- monoclinic hafnium tungsten titanium oxide (HfWTi₂O₈) (Pm, monoclinic): LAK (remark: doubtful) average DOS within approximately ±0.4 eV of the Fermi level 0.398 states/eV per atom
- monoclinic hafnium tantalum nickel silicide (Hf₂TaNi₂Si₃) (Cm, monoclinic): GGA-PBE average DOS within approximately ±0.4 eV of the Fermi level 0.439 states/eV per atom
- trigonal Ge₂S₂SeTe (P3m1, trigonal): optB88-vdW average DOS within approximately ±0.4 eV of the Fermi level 0.430 states/eV per atom
- trigonal Ni-Mo-Al compound NiMoAl₁₀ (P312, trigonal), -1.5% biaxial strain in the (0001) plane: DFT-LDA average DOS within approximately ±0.4 eV of the Fermi level 0.494 states/eV per atom
- hexagonal Hf-Zr-Au-Al compound HfZrAu₂Al₂ (P-62m, hexagonal): revTPSS average DOS within approximately ±0.4 eV of the Fermi level 0.456 states/eV per atom
- spinel Ni₂O₄Zn: r2SCAN+rVV10 average DOS within approximately ±0.4 eV of the Fermi level 0.447 states/eV per atom, near-EF spin polarization 99.92 %, largest local spin magnetic moment μ_spin 0.982 μ_B
- orthorhombic B₅N₆Sb (Amm2, orthorhombic): r2SCAN+D3(BJ) (remark: doubtful) average DOS within approximately ±0.4 eV of the Fermi level 0.218 states/eV per atom
- monoclinic palladium platinum cobalt oxide (PdPt₂Co₃O₆) (C2/m, monoclinic), at 8 GPa: WC average DOS within approximately ±0.4 eV of the Fermi level 0.263 states/eV per atom
- orthorhombic Y-Ni-Ga-Al compound Y₂Ni₈GaAl (Cmmm, orthorhombic), +1% biaxial strain in the (010) plane, other dimensions held: optB88-vdW average DOS within approximately ±0.4 eV of the Fermi level 0.654 states/eV per atom
- monoclinic CGePb₂ (Cm, monoclinic): GGA-PBEsol average DOS within approximately ±0.4 eV of the Fermi level 0.343 states/eV per atom
- tetragonal cesium potassium osmium oxide (CsKOs₄O₁₂) (I-4m2, tetragonal): GGA-PBE average DOS within approximately ±0.4 eV of the Fermi level 0.532 states/eV per atom
- trigonal hafnium vanadium sulfide (HfVS₄) (P-3m1, trigonal), +2% biaxial strain in the (0001) plane: PW91 average DOS within approximately ±0.4 eV of the Fermi level 0.425 states/eV per atom, near-EF spin polarization 79.66 %, largest local spin magnetic moment μ_spin 1.129 μ_B